Calculated properties

compound, symmetry, case, theory, remark, result
bixbyite In2O3, -, "C-Mo pair (C_O–Mo_In), charge +3, on the In site with 6 O at 2.18 Å, atom: Mo with 1 C at 1.82 Å and 5 O at 2.02 to 2.13 Å, part of the defect", r²SCAN, -, ground-state Bader charge of Mo 2.22 e
isolated slab with 6 metal-atom layers built from bulk P21/c HfO2 in the (111) orientation, -, "bare, doped with 2 N for O and 1 O vacancy per 49 Å² cell, dopants in the outermost cation layer", one-shot HSE06 on r²SCAN+rVV10 orbitals and geometries, the same calculation in r2SCAN+rVV10 missed its lab check, segregation energy relative to the middle of the film (negative if favorable) -0.558 eV per N
reaction Mo(CH2CHCH2)Cp(CO)2* + O* → MoCp(CO)2* + CH2CH(CH2)O* on Mo(110) precovered with 4.6 O per nm², -, 1.75 nm² cell, rev-vdW-DF2, "this method missed its lab check on clean surfaces' barriers; only an estimate, as no saddle converged", "E_TS − E_IS, with the reactants adsorbed separately as the initial state 1.88 eV"
AsGa, -, "Be-Sn pair (Be_Ga–Sn_Ga), charge 0, Cs symmetry, local vibrational mode: the 3rd highest of 3", r²SCAN, -, fractional contribution of the defect's beryllium atom to the kinetic energy of the mode 0.93; fraction of the mode's kinetic energy on one As atom 2.30 Å from the defect Be atom 0.04; vibration angle of the defect's Be atom from a ⟨111⟩ direction 14 deg
gaseous LaI2(OH), -, name: hydroxodiiodolanthanum, binary-encounter-Bethe (BEB) theory on G0W0 levels//ωB97X-D3(BJ), not checked against measurements, Maxwellian-averaged ionization rate coefficient at an electron temperature of 2 eV 1.3e-15 m³/s; Maxwellian-averaged ionization rate coefficient at an electron temperature of 3 eV 8.5e-15 m³/s; Maxwellian-averaged ionization rate coefficient at an electron temperature of 5 eV 4.4e-14 m³/s; Maxwellian-averaged ionization rate coefficient at an electron temperature of 10 eV 1.8e-13 m³/s
W, Im-3m, "Ar at an interstitial site, under 1 bar of Ar, if no compound forms", r²SCAN+rVV10 on rescaled r²SCAN geometries, "not checked against measurements; the small cell strains the interstitial, raising its energy", log10 of the argon solubility (atoms per host atom) at 100 °C -214.3; log10 of the argon solubility (atoms per host atom) at 400 °C -121.8; log10 of the argon solubility (atoms per host atom) at 800 °C -78.9
InGaZnO4 in the amorphous state, -, "reaction Zn-O + H2 → Zn-H + H-O of one molecule with one Zn-O bond, mean over 3 typical bonds", rev-vdW-DF2 on r²SCAN+rVV10 geometries, the same calculation in r2SCAN+rVV10 missed its lab check on reaction energies; a learned potential made the glass; the search is unsure in glasses with a metal; reducing the cations instead may be far more favourable, "Δ_rE relative to the infinitely separated molecule and glass, negative if exoergic 1.29 eV"
AlN, -, "Sc-vacancy pair (Sc_Al–Vac_Al), charge -2, spin 1/2, about C1 symmetry, nucleus: Al with 4 N at 1.87 to 1.90 Å, 1.87 Å from the atom with the most spin, the higher in isotropic coupling's size of 2 such", HSE06, -, ²⁷Al quadrupolar coupling constant 3.87 MHz; quadrupolar asymmetry parameter η_Q 0.79; net unpaired spin inside the atomic Voronoi polyhedron 0.001 electrons; site-projected net spin of s character (PAW sphere) -0.003 electrons; p contribution to the site's PAW-sphere spin magnetisation -0.005 electrons; d-projected spin magnetization within the atom's PAW sphere 0.005 electrons